First-principles data

Crystal, Space group, System, Method, Remark, Result
Ti2AlC, P6_3/mmc, "O_{i} diffusion, in the slowest direction, along [001]", RPBE + harmonic transition-state theory on rescaled r²SCAN geometries and vibrations, "not checked against measurements; one saddle of the network is mostly a move of host atoms, with an assumed prefactor; reaching this path from the most stable site may cost more", log10 of the diffusivity in m²/s (100 °C) -61.3; log10 of the diffusivity in m²/s (400 °C) -36.5; log10 of the diffusivity in m²/s (800 °C) -25.1; activation energy of diffusion (Arrhenius slope at 400 °C) 4.12 eV; log10 of the diffusion prefactor D0 in m²/s (400 °C) -5.7
CH3NH2 adsorbed on Si-terminated ZrSi2(021) (axes c < a < b), -, -, r²SCAN+rVV10//rev-vdW-DF2, the same calculation in rev-vdW-DF2 missed its lab check, "adsorption energy (negative if bound) -1.13 eV; formation energy (against CH4(g), NH3(g) and H2(g)) 0.01 eV"
silicon, -, Pt_{Si}, HSE06, "not converged with the cell's size; unreliable, as a larger cell changes the relaxation energy greatly", mean phonon energy (electron capture at charge +1) 35 meV
tetragonal (P42/nmc) Hf0.5Zr0.5O2 with Sc on 12.5% of the cation sites and Nb on 12.5% of the cation sites, -, "stress-free, one quasi-random Hf12Zr12Sc4Nb4O64 cell", LDA, the same calculation in r2SCAN+rVV10 missed its lab check, mean static permittivity (at fixed strain) 43.9; lowest principal static permittivity (at fixed strain) 21.0; middle principal static permittivity (at fixed strain) 52.0; highest principal static permittivity (at fixed strain) 58.6
Ru(0001) with one hcp-bound O atom per four top-layer Ru atoms (2×2 periodicity), -, "C atom (in C4H12N2Si; bonded to 3 H and N; C-N 1.48 Å; one of 2 alike) of reacted SiH2(NMe2)2 (split into C4H12N2Si (on O and Ru) and 2 × H (on Ru)), coverage 0.99 per nm²", r²SCAN ΔSCF on r²SCAN+rVV10 geometries, "its lab check passed, but had no case like this; other products may be lower", "core-level C 1s binding energy (from the Fermi level, calibrated to one measured line) 285.15 eV"
tetragonal (P42/nmc) ZrO2 with Sm on 18.8% of the cation sites and compensating vacancies on 4.69% of the O sites, -, "stress-free, one quasi-random Zr26Sm6O61 cell", r²SCAN+rVV10, "the tetragonal cell is distorted, and is tetragonal only on average; nearer to cubic than to tetragonal", mean Bader charge of Sm 2.21 e; mean Bader charge of Zr 2.69 e; mean Bader charge of O -1.36 e
clean ruthenium (0001) versus OH-terminated amorphous SiO2 (4.1 OH/nm²), -, "initial uptake of AlCl3 after the inhibitor aniline (100 Pa; a layer with a one-molecule gap in each cell wherever it stays), precursor at 10 Pa", transition-state theory on optB88-vdW//r²SCAN+rVV10 (no better than guessing on published processes), "r2SCAN+rVV10 missed its lab check on sticking probabilities; first steps on ideal surfaces, not a film's selectivity; one patch of a glass that a learned potential made; the reference surface relaxed to a lower form; the slab has a lower form; this approach missed its lab check on selectivity; uptake on Ru(0001) may be too high; uptake on SiO2 may be too high", log10 of the uptake rate on Ru(0001) over that on SiO2 (150 °C) 0.0; log10 of the uptake rate on Ru(0001) over that on SiO2 (250 °C) 0.0; log10 of the uptake rate on Ru(0001) over that on SiO2 (350 °C) 0.0
[Ge(OH)3(H2O)2]⁺ = [Ge(OH)4] + H2O + H⁺ (aqueous), -, -, PBE0-D3(BJ)/SMD//B3LYP-D4 with 12 explicit outer waters, the same calculation in ωB97M-V/SMD missed its lab check; the method's mean absolute error on like measurements is 2.2 log units, pKa at 25 °C -2.4